According to HSE06@PBE, anti-Ruddlesden-Popper Ba4Bi2O has a computed electronic band gap of 1.06 eV.